Calculated properties

[DD-PBE0 on HSE06 geometries] diamond cubic Si (Fd-3m), interstitial Ti, charge 0, spin 1, about C3v symmetry, nucleus: Si with 4 Si at 2.35 to 2.36 Å, 4.52 Å from the atom with the most spin, mean of 3 alike (remark: the ground state is unsure; the isotropic part lacks core polarization): isotropic hyperfine constant a(²⁹Si) = 6.14 MHz, anisotropic part b of the silicon-29 hyperfine interaction (where A∥ = a + 2b) = -0.14 MHz
[r2SCAN on HSE06 geometries] 4H-SiC (P63mc), vanadium (V, which isn't a vacancy) on Si's site next to interstitial F, 4H polytype, charge -1, spin 1/2, on the hexagonal site of Si, about Cs symmetry, nucleus: Si with 4 C at 1.84 to 1.89 Å, 3.11 Å from the atom with the most spin, mean of 2 alike (remark: the isotropic part lacks core polarization): isotropic hyperfine constant a(²⁹Si) = -20.3 MHz, anisotropic part b of the silicon-29 hyperfine interaction (where A∥ = a + 2b) = -0.96 MHz
[r2SCAN on HSE06 geometries] β-N4Si3 (P63/m, No. 176), carbon–magnesium complex (C_N–Mg_Si), charge 0, spin 1/2, on the N site with 3 Si at a mean 1.73 Å, about C1 symmetry, nucleus: Si with 3 N at 1.71 to 1.73 Å and 1 C at 1.91 Å, 1.91 Å from the atom with the most spin, the lower in isotropic coupling's size of 2 such (remark: the isotropic part lacks core polarization): isotropic hyperfine constant a(²⁹Si) = 17.4 MHz, anisotropic part b of the silicon-29 hyperfine interaction (where A∥ = a + 2b) = -1.89 MHz